formula; space group; case; functional; remark; surface energy [J/m²]
Cu₅Zr₁₂N₁₈; No. 189; (101̄0) face; r2SCAN; -; 1.71
Tb3Pd3Ga8; Imm2; (130) surface; r2SCAN; -; 1.18
Ba₂BiNbO₆; No. 148; (101̄1) face; r2SCAN; -; 0.61
Zr3SiN; Cmcm; (130) surface; r2SCAN; -; 1.72
BaSrCaH₄Cl₂; No. 129; (103) face; r2SCAN; -; 0.40
Cd2Zn3O5; Pna21; (100) surface; r2SCAN; -; 1.00
CuCr₂O₆(OH)₂; No. 14; (011) face; r2SCAN+U+rVV10; -; 0.22
Ba3Bi2O; Cmcm; (110) surface; r2SCAN+rVV10; -; 0.52
Hf₄SiN₃; No. 194; (101̄1) face; r2SCAN; -; 1.99
Ni10Pd6B; Im-3m; (111) surface; r2SCAN; -; 1.74
ScInAl₂O₆; No. 11; (001) face; r2SCAN; -; 1.78
Nb₂SiC; No. 194; (202̄1) face; r2SCAN; -; 2.16
Zr₄C₃Te₂; No. 194; (0001) face; r2SCAN; -; 0.04
Al3BN4; Cm; (11-1) surface; r2SCAN; -; 1.91
Pt₈CuAg₁₃Au₂; No. 8; (001) face; r2SCAN; -; 1.07
TbIr2P; P21/c; (001) surface; r2SCAN; -; 1.75
CaCu₅V₂O₁₂; No. 3; (010) face; r2SCAN; -; 0.62
BaAu2O2; I41/amd; (103) surface; r2SCAN; -; 0.59
TiB₂O₅; No. 60; (001) face; r2SCAN; -; 0.60
Fe₂Co; No. 139; (103) face; r2SCAN; -; 2.68
EuHg₇Zn₈Se₈S₈; No. 160; (112̄0) face; r2SCAN+rVV10; perhaps lowered by a distortion; 0.47
SrPd₅; No. 191; (0001) face; r2SCAN; -; 1.46
CsAl₂Hf₄N₃; No. 147; (0001) face; r2SCAN+rVV10; -; 0.09
Zn₉In(CN₂)₁₀; No. 1; (111) face; r2SCAN; -; 0.40
AlSi2C2N; P3m1; (11-20) surface; r2SCAN; -; 2.91
Cs2C14As3; P-1; (010) surface; r2SCAN+rVV10; -; 0.12
Mn₃Co₂₀B₆; No. 225; (100) face; r2SCAN; -; 2.62
BaCu₄Si; No. 187; (112̄1) face; r2SCAN; -; 0.72
CsHf₂B₆; No. 57; (100) face; r2SCAN; -; 0.07
NbVCo₂Si₂; No. 115; (110) face, no spin; r2SCAN; -; 3.02
Fe9Ga; P4/m; (431) surface; r2SCAN; -; 2.47
Hg; R-3m; (21-31) surface; r2SCAN; perhaps lowered by a distortion; 0.28